{"formula": "ordered MgBr1.5Cl0.5", "case": "2D sheet", "xc": "rSCAN", "electron affinity [eV]": 2.85}
{"formula": "brucite-type H2FeO2", "case": "2D sheet, 3L", "xc": "DFT-HSE06", "electron affinity [eV]": 0.92}
{"formula": "anti-Ruddlesden–Popper Ca4Bi2O", "case": "(100) surface, 9.4 Å thick layer", "xc": "HSE06@PBE", "electron affinity [eV]": 2.62}
{"formula": "SnGeSTe", "sg": "R3m", "case": "(11-20) surface, 8.3 Å thick layer", "xc": "r2SCAN+rVV10", "electron affinity [eV]": 4.02}
{"formula": "wurtzite CdSe", "sg": "P63mc", "case": "(10-10) surface, 7.4 Å film", "xc": "HSE06@PBE", "electron affinity [eV]": 4.09, "lab value": "CdSe (hexagonal, P63mc): electron affinity 4.95 eV"}
{"formula": "InGaNSb", "sg": "R3m", "case": "(11-20) surface, 3.9 Å thick layer", "xc": "vdW-DF-C09", "electron affinity [eV]": 3.43}
{"formula": "Mo3S4Se2", "case": "2D sheet", "xc": "DFT (LDA)", "remark": "doubtful", "electron affinity [eV]": 4.43}
{"formula": "ZrSSe", "sg": "P6_3mc", "case": "2D sheet, 1 monolayer", "xc": "PBE+D3(BJ)", "remark": "doubtful", "electron affinity [eV]": 5.61}
{"formula": "ordered InP0.6Sb0.4", "sg": "R3m", "case": "(11-20) surface, 6.5 Å thick layer", "xc": "r2SCAN+D4", "electron affinity [eV]": 4.42}
{"formula": "InGaSe2", "sg": "Cm", "case": "sheet, 3 layers", "xc": "r2SCAN+rVV10", "remark": "doubtful", "electron affinity [eV]": 3.89}
{"formula": "cadmium zinc sulfide Cd2ZnS3", "sg": "C2", "case": "(100) surface, 18.0 Å thick layer", "xc": "r2SCAN+D4", "electron affinity [eV]": 4.25}
{"formula": "Bi4Sb2Se9", "case": "2D sheet", "xc": "DFT-r2SCAN", "electron affinity [eV]": 4.85}
{"formula": "Al2AsSb", "sg": "P3m1", "case": "(11-20) surface, 6.3 Å film", "xc": "HSEsol", "electron affinity [eV]": 4.40}
{"formula": "calcium iodide", "sg": "Pnnm", "case": "(001) surface, 4.5 Å thick layer", "xc": "DFT (LDA)", "electron affinity [eV]": 3.00}
{"formula": "In2Al3As5", "sg": "R3m", "case": "(11-20) surface, 6.2 Å film", "xc": "DFT (LDA)", "electron affinity [eV]": 4.91}
{"formula": "SnPtS2Se2", "sg": "Pm", "case": "sheet, 3 layers", "xc": "DFT (LDA)", "remark": "doubtful", "electron affinity [eV]": 4.77}
{"formula": "GeSc2Se2Te2", "sg": "Imm2", "case": "(100) surface, 5.6 Å thick layer", "xc": "DFT-PBE", "electron affinity [eV]": 4.05}
{"formula": "wurtzite aluminum arsenide", "case": "(10-10) surface, 7.0 Å thick layer", "xc": "PBE+D3(BJ)", "electron affinity [eV]": 3.64, "lab value": "AlAs (F-43m): electron affinity 3.5 eV (approximate value)"}
{"formula": "indium gallium aluminum antimonide InGa2Al2Sb5", "sg": "R3m", "case": "(11-20) surface, 4.4 Å thick layer", "xc": "DFT-r2SCAN", "electron affinity [eV]": 3.71}
{"formula": "ordered AlP0.2As0.8", "sg": "Cm", "case": "(010) surface, 4.0 Å thick layer", "xc": "HSE06@PBE", "electron affinity [eV]": 3.45}
{"formula": "TiS2", "sg": "Pca21", "case": "(100) surface, 12.2 Å film", "xc": "DFT-PBE", "electron affinity [eV]": 3.99}
{"formula": "magnesium germanium nitride", "sg": "P3m1", "case": "(11-20) surface, 6.4 Å thick layer", "xc": "HSE06@PBE", "electron affinity [eV]": 3.63}
{"formula": "ordered SnS1.5Se0.5", "case": "Ge_Sn defect (next to 5 S and 1 Se) in a sheet, sublattice concentration 1/12", "xc": "HSE06@PBE", "electron affinity [eV]": 4.99}
{"formula": "InGa4Sb5", "sg": "R3m", "case": "(11-20) surface, 8.9 Å film", "xc": "PBE+D3(BJ)", "electron affinity [eV]": 3.80}
{"formula": "ordered MoS0.5Se1.5", "sg": "P2/m", "case": "2D sheet, 2L", "xc": "PBE+D3(BJ)", "electron affinity [eV]": 4.24}
{"formula": "MgSn4GeO6", "case": "2D sheet", "xc": "DFT-r2SCAN", "remark": "doubtful", "electron affinity [eV]": 2.74}
{"formula": "A-type yttria", "sg": "P-3m1", "case": "(0001) surface, 5.8 Å thick layer", "xc": "DFT-PBEsol", "electron affinity [eV]": 2.51, "lab value": "Y2O3 (Ia-3): electron affinity 1.84 eV"}
{"formula": "cubic cadmium telluride", "sg": "F-43m", "case": "(110) surface, 6.8 Å thick layer", "xc": "DFT-HSE06", "electron affinity [eV]": 3.39, "lab value": "CdTe (F-43m): electron affinity 4.28 eV (p-type)"}
{"formula": "bismuth telluride", "sg": "R-3m", "case": "2D sheet, 3L", "xc": "PBE+D3(BJ)", "electron affinity [eV]": 4.43, "lab value": "Bi2Te3 (R-3m): electron affinity 5.2 eV"}
{"formula": "R8 germanium", "case": "(11-20) surface, film thickness: 7.4 Å, termination: H", "xc": "DFT-PBE", "electron affinity [eV]": 3.41}
{"formula": "ordered Hf0.5Ti0.5O2", "sg": "I-4m2", "case": "(100) surface, 7.8 Å thick layer", "xc": "DFT-PBEsol", "electron affinity [eV]": 3.82}
{"formula": "indium gallium oxide InGaO3", "sg": "R3c", "case": "(11-20) surface, 10.5 Å thick layer", "xc": "DFT-PBEsol", "electron affinity [eV]": 5.63}